Calculated properties

CeYO$_{2}$S (P3m1, #156) | DFT-r2SCAN | conduction-band density-of-states effective mass 2.2 m_0 | conduction band effective density of states N$_{c}$ at room temperature 8.1e+19 cm^-3 | ΔE to next CB (same spin) 0.37 eV | energy distance to the bottom of the conduction band of opposite spin 0.31 eV | m$_{h}$* 24 m_0 | m$_{h}$* (DOS) 13 m_0
Cs$_{5}$FeO$_{4}$ (P2$_{1}$/c, #14) | r²SCAN+U+rVV10 | conduction-band density-of-states effective mass 0.34 m_0 | conduction band effective density of states N$_{c}$ at room temperature 4.9e+18 cm^-3 | ΔE to next CB (same spin) 0.43 eV | energy distance to the bottom of the conduction band of opposite spin 0.04 eV | m$_{h}$* 39 m_0 | m$_{h}$* (DOS) 9.7 m_0
LiCeF$_{4}$ (I4$_{1}$/a, #88) | r²SCAN+U | conduction-band density-of-states effective mass 39 m_0 | conduction band effective density of states N$_{c}$ at room temperature 6.1e+21 cm^-3 | ΔE to next CB (same spin) 0.00 eV | energy distance to the bottom of the conduction band of opposite spin 0.87 eV | m$_{h}$* (DOS) 27 m_0 | effective density of states in the valence band at room temperature 3.6e+21 cm^-3
Na6TeO6 (R-3) | DFT-r2SCAN | conduction-band density-of-states effective mass 0.42 m_0 | conduction band effective density of states N$_{c}$ at room temperature 6.7e+18 cm^-3 | energy separation between the two lowest conduction bands 2.98 eV | m$_{h}$* 16 m_0 | m$_{h}$* (DOS) 28 m_0 | effective density of states in the valence band at room temperature 3.8e+21 cm^-3
Li$_{4}$NiSeO$_{6}$ (C2, #5) | r²SCAN+U | conduction-band density-of-states effective mass 0.54 m_0 | conduction band effective density of states N$_{c}$ at room temperature 9.8e+18 cm^-3 | ΔE to next CB (same spin) 1.57 eV | energy distance to the bottom of the conduction band of opposite spin 0.08 eV | m$_{h}$* 4.1 m_0 | m$_{h}$* (DOS) 5.9 m_0
MgZnGe$_{2}$O$_{6}$ (C2/c, #15) | DFT-r2SCAN | conduction-band density-of-states effective mass 0.34 m_0 | conduction band effective density of states N$_{c}$ at room temperature 4.9e+18 cm^-3 | energy separation between the two lowest conduction bands 2.60 eV | m$_{h}$* 3.7 m_0 | m$_{h}$* (DOS) 8.2 m_0 | effective density of states in the valence band at room temperature 5.9e+20 cm^-3
Ba$_{2}$EuPaO$_{6}$ (P2$_{1}$/c, #14) | DFT-r2SCAN | conduction-band density-of-states effective mass 8.8 m_0 | conduction band effective density of states N$_{c}$ at room temperature 6.6e+20 cm^-3 | ΔE to next CB (same spin) 0.00 eV | energy distance to the bottom of the conduction band of opposite spin 2.62 eV | m$_{h}$* 3.4 m_0 | m$_{h}$* (DOS) 2.8 m_0
C$_{13}$H$_{12}$ClCuN$_{9}$S (Cmc2$_{1}$, #36) | r²SCAN+rVV10 | conduction-band density-of-states effective mass 18 m_0 | conduction band effective density of states N$_{c}$ at room temperature 2e+21 cm^-3 | ΔE to next CB (same spin) 0.00 eV | energy distance to the bottom of the conduction band of opposite spin 1.48 eV | m$_{h}$* 12 m_0 | m$_{h}$* (DOS) 7.1 m_0
Rb3KCu2F9 (P-3m1) | DFT-r2SCAN | conduction-band density-of-states effective mass 15 m_0 | conduction band effective density of states N$_{c}$ at room temperature 1.4e+21 cm^-3 | ΔE to next CB (same spin) 0.10 eV | m$_{h}$* 44 m_0 | m$_{h}$* (DOS) 18 m_0 | effective density of states in the valence band at room temperature 1.9e+21 cm^-3
CsPbBr2Cl (Cmcm) | r²SCAN+rVV10 | conduction-band density-of-states effective mass 1.6 m_0 | conduction band effective density of states N$_{c}$ at room temperature 4.9e+19 cm^-3 | energy separation between the two lowest conduction bands 0.00 eV | m$_{h}$* 0.92 m_0 | m$_{h}$* (DOS) 1.4 m_0 | effective density of states in the valence band at room temperature 4.3e+19 cm^-3
PbCoBr$_{4}$ (Cmcm, #63) | r²SCAN+U+rVV10 | conduction-band density-of-states effective mass 11 m_0 | conduction band effective density of states N$_{c}$ at room temperature 8.8e+20 cm^-3 | ΔE to next CB (same spin) 0.00 eV | m$_{h}$* 1.2 m_0 | m$_{h}$* (DOS) 1.7 m_0 | effective density of states in the valence band at room temperature 5.7e+19 cm^-3
CaMgNp$_{2}$O$_{8}$ (Cmmm, #65) | DFT-r2SCAN | conduction-band density-of-states effective mass 8.1 m_0 | conduction band effective density of states N$_{c}$ at room temperature 5.8e+20 cm^-3 | ΔE to next CB (same spin) 0.00 eV | m$_{h}$* 27 m_0 | m$_{h}$* (DOS) 14 m_0 | effective density of states in the valence band at room temperature 1.3e+21 cm^-3
Ba$_{3}$Cr$_{2}$PuO$_{9}$ (P$\bar{3}$m1, #164) | r²SCAN+U | conduction-band density-of-states effective mass 8.1 m_0 | conduction band effective density of states N$_{c}$ at room temperature 5.8e+20 cm^-3 | ΔE to next CB (same spin) 0.01 eV | m$_{h}$* 4.2 m_0 | m$_{h}$* (DOS) 3.6 m_0 | effective density of states in the valence band at room temperature 1.7e+20 cm^-3
Rb$_{3}$In(IO$_{3}$)$_{6}$ (P$\bar{1}$, #2) | DFT-r2SCAN | conduction-band density-of-states effective mass 1.4 m_0 | conduction band effective density of states N$_{c}$ at room temperature 4.3e+19 cm^-3 | energy separation between the two lowest conduction bands 0.28 eV | m$_{h}$* 1.5 m_0 | m$_{h}$* (DOS) 2.4 m_0 | effective density of states in the valence band at room temperature 9.2e+19 cm^-3
CaBiGaO$_{5}$ (C2/c, #15) | DFT-r2SCAN | conduction-band density-of-states effective mass 0.39 m_0 | conduction band effective density of states N$_{c}$ at room temperature 6.1e+18 cm^-3 | energy separation between the two lowest conduction bands 1.93 eV | m$_{h}$* 3.0 m_0 | m$_{h}$* (DOS) 3.8 m_0 | effective density of states in the valence band at room temperature 1.9e+20 cm^-3
B$_{2}$TeO$_{6}$ (P2$_{1}$/c, #14) | DFT-r2SCAN | conduction-band density-of-states effective mass 1.6 m_0 | conduction band effective density of states N$_{c}$ at room temperature 5.1e+19 cm^-3 | energy separation between the two lowest conduction bands 0.00 eV | m$_{h}$* 24 m_0 | m$_{h}$* (DOS) 21 m_0 | effective density of states in the valence band at room temperature 2.4e+21 cm^-3
Ba$_{3}$Ca$_{4}$Sn$_{4}$ (Immm, #71) | DFT-r2SCAN | conduction-band density-of-states effective mass 0.57 m_0 | conduction band effective density of states N$_{c}$ at room temperature 1.1e+19 cm^-3 | energy separation between the two lowest conduction bands 0.56 eV | m$_{h}$* 0.83 m_0 | m$_{h}$* (DOS) 1.9 m_0 | effective density of states in the valence band at room temperature 6.8e+19 cm^-3
Li2PbNpBr8 (P-1) | r²SCAN+rVV10 | conduction-band density-of-states effective mass 11 m_0 | conduction band effective density of states N$_{c}$ at room temperature 8.9e+20 cm^-3 | ΔE to next CB (same spin) 0.00 eV | energy distance to the bottom of the conduction band of opposite spin 0.60 eV | m$_{h}$* 1.6 m_0 | m$_{h}$* (DOS) 1.5 m_0
CsLiSnCl$_{6}$ (P312, #149) | r²SCAN+rVV10 | conduction-band density-of-states effective mass 1.4 m_0 | conduction band effective density of states N$_{c}$ at room temperature 4e+19 cm^-3 | energy separation between the two lowest conduction bands 2.98 eV | m$_{h}$* 9.2 m_0 | m$_{h}$* (DOS) 15 m_0 | effective density of states in the valence band at room temperature 1.5e+21 cm^-3
C4H12I5N (C2/c) | r²SCAN+rVV10 | conduction-band density-of-states effective mass 1.8 m_0 | conduction band effective density of states N$_{c}$ at room temperature 6e+19 cm^-3 | energy separation between the two lowest conduction bands 0.00 eV | m$_{h}$* 2.5 m_0 | m$_{h}$* (DOS) 4.8 m_0 | effective density of states in the valence band at room temperature 2.6e+20 cm^-3
scheelite-type lead molybdate | DFT-r2SCAN | conduction-band density-of-states effective mass 4.7 m_0 | conduction band effective density of states N$_{c}$ at room temperature 2.5e+20 cm^-3 | energy separation between the two lowest conduction bands 0.44 eV | m$_{h}$* 1.6 m_0 | m$_{h}$* (DOS) 4.6 m_0 | effective density of states in the valence band at room temperature 2.5e+20 cm^-3
Ti(PO$_{4}$)F (C2/c, #15) | DFT-r2SCAN | conduction-band density-of-states effective mass 4.5 m_0 | conduction band effective density of states N$_{c}$ at room temperature 2.4e+20 cm^-3 | energy separation between the two lowest conduction bands 0.14 eV | m$_{h}$* 5.0 m_0 | m$_{h}$* (DOS) 6.8 m_0 | effective density of states in the valence band at room temperature 4.4e+20 cm^-3
MoSe$_{3}$SBr (P$\bar{1}$, #2) | r²SCAN+rVV10 | conduction-band density-of-states effective mass 1.4 m_0 | conduction band effective density of states N$_{c}$ at room temperature 4.3e+19 cm^-3 | energy separation between the two lowest conduction bands 0.47 eV | m$_{h}$* 1.8 m_0 | m$_{h}$* (DOS) 2.1 m_0 | effective density of states in the valence band at room temperature 7.7e+19 cm^-3
C$_{15}$H$_{15}$F$_{3}$N$_{4}$O$_{2}$ (P$\bar{1}$, #2) | r²SCAN+rVV10 | conduction-band density-of-states effective mass 6.9 m_0 | conduction band effective density of states N$_{c}$ at room temperature 4.5e+20 cm^-3 | energy separation between the two lowest conduction bands 0.08 eV | m$_{h}$* 3.1 m_0 | m$_{h}$* (DOS) 4.6 m_0 | effective density of states in the valence band at room temperature 2.5e+20 cm^-3